Computed values

NdPd2As2 (space group I4/mmm)
functional: DFT-r2SCAN
mean Bader basin volume (Nd): 20.1 Å³
mean Bader basin volume (Pd): 18.2 Å³
mean Bader basin volume (As): 19.5 Å³

Sc₄HfAl₂ (space group R-3m, #166)
functional: DFT-r2SCAN
states at Fermi level with spin-orbit coupling: 0.88 per eV per atom
cohesive energy with spin-orbit coupling: 4.41 eV/atom

BaSn₅Te₆ (space group C2/m, #12)
functional: r²SCAN+rVV10
band centre from the valence band top (filled shells, Te 5s): -11.22 eV
electrons per atom (filled shells, Te 5p): 4.5
band centre from the valence band top (filled shells, Te 5p): -2.60 eV

ordered Na₀.₅Li₀.₅CrN₂ (space group I-4, #82)
functional: DFT-r2SCAN
energy of formation: -0.5 eV per atom

Ca₂RuRhSi₂ (space group P-4m2, #115)
functional: DFT-r2SCAN
energy of formation: -0.8 eV per atom

HfZrPtCu (space group Amm2, #38)
functional: DFT-r2SCAN
colour CIELAB (L*): 78
colour CIELAB (a*): 0.00
colour CIELAB (b*): 10
colour CIELAB (C*): 10

RhPt₅Sn₂ (space group Pbam, #55)
functional: DFT-r2SCAN
mean Bader charge (Rh): -0.16 e
mean Bader charge (Pt): -0.45 e
mean Bader charge (Sn): 1.19 e

ZnPt₂O₆ (space group P-31m, #162)
functional: DFT-r2SCAN
interband ε2 (0.5 eV): 30
interband ε2 (0.75 eV): 15
interband ε2 (1 eV): 5.7
interband ε2 (1.25 eV): 1.5
interband ε2 (1.5 eV): 2.1
interband ε2 (2 eV): 2.2